First-principles data

compound	case	theory	Zn–O(phenolic) bond length [Å]	zinc–carboxyl oxygen bond length [Å]	d_min(Zn–OH2) [Å]	longest Zn–O(H2O) bond [Å]
[Zn(C7H4O3)(H2O)4] in water	octahedral, singlet, ligand bound by 1 carboxyl O and 1 phenolic O; ligand, in any protonation state: salicylate	B3LYP-D4/C-PCM with no outer waters	1.988	2.014	2.168	2.208